Simulation summary

r²SCAN run on (110)-oriented half-Heusler NiMnSb surface finished: surface energy = 1.31 J/m2
r²SCAN run on (001)-oriented Ti4CN2 surface (Cmcm) finished: surface energy = 2.06 J/m2
r²SCAN run on (001)-oriented ZrHf3O surface (Cm) (remark: on the second side of (001), next to Hf) finished: barrier to splitting adsorbed NH3 in r2SCAN = 0.62 eV, energy of NH3's fragments side by side in r2SCAN = -2.90 eV, transition-state energy for splitting NH3 in r2SCAN = -0.505 eV
r²SCAN run on AuMgTm (P-62m) finished: bulk modulus = 82 GPa
isotropic Eliashberg theory in r2SCAN run on Au4Sr3Ge4 (Immm) finished: superconducting temperature by isotropic Eliashberg theory in r2SCAN = 1.8 K
the study of adsorption in HSE06 (starting from r2SCAN's structures) run on (100)-oriented HgS2 surface (Pbca) finished: adsorption energy of CO by HSE06 = -0.05 eV
r2SCAN+rVV10 run on B82-AlZr2 finished: shear modulus = 60 GPa, Young's modulus = 153 GPa
r²SCAN run on Cu8Hg3Ge4OsTe8S8 (Imm2) finished: density = 6.28 g/cm³, energy above competing phases = 138 meV/atom, cohesive energy = 3.21 eV/atom, states at Fermi level = 0.14 per eV per atom